Computed values

Compound; Space group; System; Method; Remark; Result
an O vacancy with 2 Y in place of 2 Hf beside it near the interface of monoclinic HfO2(001) on amorphous SiO2; -; 0.7 Å into the monoclinic HfO2 from interface 1; HSE; "one site in one model; a hybrid's energy for a metal is a doubtful reference; not checked against measurements"; passivation reaction energy (negative if exothermic) exchanging atoms with hcp Y and hcp Hf (Fermi level at mid-gap of monoclinic HfO2) -0.86 eV
monoclinic HfO2; P21/c; C on O's site next to Si on Hf's site, charge -1, spin 1/2, on the O site with 4 Hf at a mean 2.20 Å, about C1 symmetry, nucleus: O with 1 Si at 1.66 Å and 2 Hf at 2.06 to 2.14 Å, 2.74 Å from the atom with the most spin; HSE; this charge is never the stable one; net p spin on the atom (in its PAW sphere) 0.009 electrons
zinc blende AlN with Sr on 16.7% of the cation sites and Ti on 16.7% of the cation sites; -; stress-free, one quasi-random Al32Sr8Ti8N48 cell; DFT-LDA; not checked against measurements; lattice constant a 4.546 Å
hydroxylated β-Ga2O3(010) surface with 5.8 terminal and 5.8 bridging OH groups per nm²; -; "surface Ga atom (bonded to 4 O, and to O of the adsorbate; 1.9 Å below the adsorbate-free surface's top heavy atom) beside the adsorbed product of the step OH* + H2O2 → OOH* + H2O, adsorbed at a surface density of 0.73 × 10¹⁴ per cm²"; r²SCAN ΔSCF on r²SCAN+rVV10 geometries; "its lab check passed, but had no case like this; its calibration, in a metal, may not carry over; the product may have lower forms"; core-level Ga 2p3/2 binding energy (from the vacuum level of the adsorbate-free surface, calibrated to one measured line) 1122.53 eV
Ge-I; -; substitutional As dopant neighboring a substitutional In dopant, at the measured lattice, charge 0, atom: As with 3 Ge at 2.46 Å and 1 In at 2.62 Å, part of the defect; r²SCAN ΔSCF; "such values missed their lab check; one k-point can split like atoms by about 0.3 eV"; "core-level As 3d binding-energy shift (relative to As on Ge's site at charge +1) -0.56 eV; initial-state part of the As 3d shift (relative to As on Ge's site at charge +1) -0.62 eV; final-state (screening) part of the As 3d shift (relative to As on Ge's site at charge +1) 0.06 eV"
the gas-phase dissociation CrO2(NEtMe)2 → CrO2(NEtMe) + NEtMe; -; -; ωB97M-V//ωB97X-D3(BJ); "not checked against measurements; the double hybrid and the other functionals disagree"; bond dissociation energy at 0 K 2.11 eV
ZrN; No. 225; sheared along [-1-12] on (111), cell otherwise free to relax; RPBE; past the first instability in r2SCAN; "true shear stress (at 21% shear strain) 22.7 GPa; true shear stress (at 24.5% shear strain) 22.4 GPa; true shear stress (at 28% shear strain) 20.9 GPa"
a-Ga-Zn-O (cation ratio Ga:Zn = 1:1); -; O atom (neighbours Zn at 1.90 Å (which has 5 O), Zn at 1.94 Å (4 O), Zn at 1.95 Å (4 O)), no defects, quench #5; r²SCAN ΔSCF; "not checked against measurements; a learned potential made the glass"; core-level O 1s binding-energy shift (relative to its element's mean in the defect-free film) -0.82 eV
zinc-blende GaAs; No. 216; B dopant on a Ga site neighboring a Te dopant on an As site, charge +1, C3v symmetry, local vibrational mode: the 2nd highest of 2; HSE06 at r²SCAN's lattice; -; harmonic wavenumber (64-site cell, one k-point) 447 cm-1
amorphous In-Ga oxide (In:Ga = 1:2); -; "Ga atom (neighbours O at 1.83, 1.84 and 1.86 Å; nearest metal Ga at 3.11 Å; 2.56 Å from the defect) with the most spin in its sphere at an O vacancy holding one H (charge 0; as H on metal; the missing O was bonded to 3 Ga; nearest metals Ga at 1.6 Å, Ga at 2.2 Å, Ga at 2.6 Å, Ga at 2.8 Å and Ga at 3.1 Å)"; HSE06 on r²SCAN geometries; "not checked against measurements; a learned potential made the glass; this method's Ga and In couplings were 30 to 70% too small in two measured radicals; the isotropic part lacks core polarization; this form is never the stable one in HSE06"; "isotropic ⁶⁹Ga hyperfine coupling 1362 MHz; principal ⁶⁹Ga hyperfine value (smallest in size) 1304 MHz; principal ⁶⁹Ga hyperfine value (middle in size) 1308 MHz; principal ⁶⁹Ga hyperfine value (largest in size) 1473 MHz"
a-In-Zn-O (cation ratio In:Zn = 5:1); -; "In atom (bonded to 6 O; 3.75 Å from the defect) at an O vacancy with one H 2.3 Å away (charge -1; as H on metal; the missing O was bonded to 1 In and 2 Zn; the metals nearest to the vacant site are Zn at 1.5 Å, Zn at 1.6 Å, In at 1.8 Å, In at 3.0 Å and In at 3.7 Å)"; HSE06 on r²SCAN geometries; "such values missed their lab check, which had only other elements; a learned potential made the glass; it may ionize in a larger cell; metals trap two of the electrons, and in HSE06 such forms are almost never as stable as charge +1"; quadrupole coupling C_Q of ¹¹⁵In 182 MHz
individual W atom on the (0001) surface of Hf; -; -; transition-state theory on r²SCAN+rVV10 with PBEsol's prefactor; "this method missed its lab check on barriers; functionals disagree on its spin; the slab's magnetism may be an artefact; only a scale, as the barrier is under 3 kT"; "rate per path of hopping in the easiest direction (100 °C) 1.1e+11 s⁻¹; rate per path of hopping in the easiest direction (250 °C) 2.4e+11 s⁻¹; rate per path of hopping in the easiest direction (400 °C) 3.8e+11 s⁻¹"
fluorine-terminated (101) surface of α-cristobalite SiO2 with 4.9 F atoms/nm²; -; "C atom (bonded to 3 H and N; one of 8 alike) of intact adsorbed Sn(NMe2)4, adsorbed at a surface density of 0.61 × 10¹⁴ per cm²"; HSE06 ΔSCF on r²SCAN+rVV10 geometries; its lab check passed, but had no case like this; core-level C 1s binding energy (from the vacuum level of the adsorbate-free surface, calibrated to one measured line) 291.81 eV
a-In-Ga-O (cation ratio In:Ga = 1:5); -; O atom (neighbours Ga at 1.85 Å (which has 4 O), Ga at 1.87 Å (5 O), Ga at 1.93 Å (5 O)), no defects, quench #3; r²SCAN; "not checked against measurements; a learned potential made the glass"; initial-state O 1s binding-energy shift (relative to its element's mean in the defect-free film) -0.02 eV
monoclinic HfO2(010) between Mo(110) electrodes with 5.6 more O per nm²; -; "Mo atom (bonded to 1 H at 1.85 Å and 10 Mo at 2.60 to 3.18 Å; bonded to the added H; in the electrode's outer plane) at H on O's site (1.8 Å into the monoclinic HfO2(010) from the electrode's outer plane) in a stack"; PBEsol ΔSCF on r²SCAN geometries; "atoms' shifts narrowly missed their lab check; one small model of the interface"; "core-level Mo 3d5/2 binding energy (from the Fermi level, calibrated to one measured line) 227.85 eV; core-level Mo 3d binding-energy shift (relative to the mean line inside the electrode without the defect) -0.33 eV; initial-state part of the Mo 3d shift (relative to the mean line inside the electrode without the defect) -0.24 eV; final-state (screening) part of the Mo 3d shift (relative to the mean line inside the electrode without the defect) -0.09 eV"
w-AlN; -; Sb dopant on a N site, charge -1, spin 1/2, about Cs symmetry, nucleus: Al with 3 N at 1.92 to 1.93 Å, 1 Sb at 2.41 Å and 2 Al at 2.61 to 2.63 Å, with the most spin; r²SCAN on HSE06 geometries; the isotropic part lacks core polarization; "isotropic ²⁷Al hyperfine coupling a 318 MHz; axial ²⁷Al hyperfine coupling b (A∥ = a + 2b) 29.4 MHz"
reaction Co(Me-amd)2* + H* → Co(Me-amd)* + HMe-amd* on Co/Si-terminated CoSi2(110); -; HMe-amd: N,N'-dimethylacetamidine, Me-amd: N,N'-dimethylacetamidinate; harmonic transition-state theory on optB88-vdW//rev-vdW-DF2; "the same calculation in rev-vdW-DF2 missed its lab check on barriers; the saddle is only one stage's, and another may be higher; DFT didn't follow the whole path"; "log10 of the forward rate constant in s⁻¹ (200 °C, per site at unit coverages) 1.6; log10 of the forward rate constant in s⁻¹ (300 °C, per site at unit coverages) 3.7; log10 of the forward rate constant in s⁻¹ (400 °C, per site at unit coverages) 5.2; log10 of the backward rate constant in s⁻¹ (300 °C, per site at unit coverages) -15.2"
amorphous In-Ga-Zn oxide (In:Ga:Zn = 10:1:1); -; In atom (bonded to 6 O at 2.11 to 2.34 Å), defect-free, quenched sample 7; r²SCAN with semicore states; "such values missed their lab check, which had only other elements; a learned potential made the glass"; quadrupole coupling C_Q of ¹¹⁵In 239 MHz
gaseous AlMeBr; -; name: bromo(methyl)aluminium; binary-encounter-Bethe (BEB) theory on G0W0 levels//ωB97X-D3(BJ); not checked against measurements; "electron-impact ionization rate coefficient (Maxwellian electrons, kT = 2 eV) 5.8e-16 m³/s; electron-impact ionization rate coefficient (Maxwellian electrons, kT = 3 eV) 3.9e-15 m³/s; electron-impact ionization rate coefficient (Maxwellian electrons, kT = 5 eV) 2.1e-14 m³/s; electron-impact ionization rate coefficient (Maxwellian electrons, kT = 10 eV) 9.5e-14 m³/s"
the gas-phase ligand exchange ScHCl2 + SiH4 → ScH2Cl + SiH3Cl; -; -; ωB97X-D3(BJ); -; "Sc-Cl distance (reacting bond in the first reactant) 2.28 Å; Sc-Cl Mayer bond order (reacting bond in the first reactant) 1.05; Hirshfeld charge on the Sc in the first reactant 0.71 e; Si-H distance (reacting bond in the second reactant) 1.48 Å; Si-H Mayer bond order (reacting bond in the second reactant) 0.96; Hirshfeld charge on the Si in the second reactant 0.29 e"
reaction Pt(Cp)* + H* → Pt* + CpH* on Pt(111); -; -; optB88-vdW//rev-vdW-DF2; "the same calculation in rev-vdW-DF2 missed its lab check; the saddle is only one stage's, and another may be higher; DFT didn't follow the whole path"; activation barrier from the separately adsorbed reactants 1.01 eV
vitreous TiSi2O6; -; one NH3 molecule; rev-vdW-DF2 on r²SCAN+rVV10 geometries; "not checked against measurements; a learned potential made the glass; in some cells one of the path's saddles is unconfirmed, so the barrier may be too low, or a lower path may be missing, or counted from a lower form of the glass"; "barrier to permeation (highest point of the easiest path through the glass, relative to the free gas, median over 5 cells) 0.48 eV; barrier to diffusion (highest point of the easiest path through the glass, relative to the lowest site, median over 5 cells) 1.47 eV"
Mo at the coincidence interface of Rh(111) with N-terminated WC-type TaN(0001); -; one solute atom per 1.00 nm², matched at 16:13 surface cells, rotated by 13.9°, TaN strained by 1.5% and 1.5%; GGA-PBEsol; "the same calculation in r2SCAN missed its lab check; an idealized interface, with no sites tried inside the TaN; the fracture surfaces are metastable"; Rice-Wang change in the work of separation per solute atom (negative if embrittling) (solute on the Rh fracture surface) 0.18 eV
hydroxylated MgO(111), bridging OH density 13.1/nm²; -; "band of the bend of OH bonded to three Mg (the highest in wavenumber of 4 such; one mode per cell) at the reacting site after the step O-H* + Hf(NMe2)4 → O-Hf(NMe2)3* + HNMe2, lateral cell size 0.9 nm²"; rev-vdW-DF2; "not checked against measurements; the product may have lower forms"; infrared intensity (per cell, field normal to the surface) 12 km/mol